- amorphous InGaZnO4, In atom (bonded to 6 O; 3.94 Å from the defect) at an O vacancy holding one H (charge +1; as H on metal; the missing O was bonded to 1 In, 2 Ga and 1 Zn; nearest metals Zn at 2.0 Å, Ga at 2.2 Å, In at 2.3 Å, Zn at 3.3 Å and Ga at 3.4 Å): DFT (r2SCAN) (remark: such values missed their lab check, which had only other elements; a learned potential made the glass; includes a lasting rearrangement of the glass) quadrupole coupling C_Q of ¹¹⁵In -187 MHz, field-gradient asymmetry η 0.43